At the LDA level, Al4CuRu(100) (#97) (film thickness 12.0 Å) shows a density of states within about 0.2 eV of the Fermi level of 0.515 states/eV per atom. At the GGA-PBEsol level, MnP-type PtSi(001) (film thickness 8.9 Å) shows a density of states within about 0.2 eV of the Fermi level of 0.419 states/eV per atom. At the GGA-PBEsol level, diamond cubic Si(001) (14.9 Å film with H-terminated surfaces) shows a distance between the film's outermost nuclei other than H of 13.52 Å and a shortest distance between two atoms other than H of 2.338 Å. According to vdW-DF, ordered Ga0.8Al0.2As(010) (#8) (film thickness 8.2 Å) has an electron affinity of 3.8 eV. According to GGA-PBEsol, C40 Si2V(0001) (#181) (film thickness 10.5 Å) has a net magnetic moment of 0.2 μB/atom. According to PET-OMat-S (machine-learned potential), a cadmium-on-gallium substitution in AlGaLi2O4 (#12) (1 out of 4) has a substitution energy of 4.4 eV. According to r2SCAN+D3(BJ)-ATM, a neutral vacant chlorine site in ClPZr (#156) (+2.4% biaxial strain in the (0001) plane, 27-atom supercell) (remark: doubtful) has a net spin moment of the cell of 1 μB. According to PBE+D3(BJ), a neutral interstitial carbon atom in I6TiV (#162) (24 atoms/cell) has a density of states within about 0.4 eV of the Fermi level of 0.555 states/eV per atom, a spin polarisation near the Fermi level of 58.17 %, a net spin moment of the cell of 6.6 μB and a largest spin moment on one atom of 2.218 μB.